Calculated properties

- NaGdCu6O8 (space group Pm-3): r2SCAN+U density 6.68 g/cm³
- Sc4NiGe8 (space group Pmm2): r2SCAN density 5.89 g/cm³, energy above competing phases 35 meV/atom, cohesive energy 4.55 eV/atom, states at Fermi level 0.28 per eV per atom